Calculated properties

Compound & Space group & Theory & V/N [Å3/atom] \\
\hline
Cs2KPmCl6 & P21/c & r2SCAN+rVV10 & 34.8 \\
C$_{8}$H$_{12}$O$_{6}$P$_{2}$ & P2$_{1}$/c & r2SCAN+rVV10 & 9.3 \\
Sc$_{2}$Pd$_{3}$Al$_{9}$ & C2/c & r2SCAN & 16.2 \\
MgPt$_{2}$Ga & I4/mmm & r2SCAN & 14.9 \\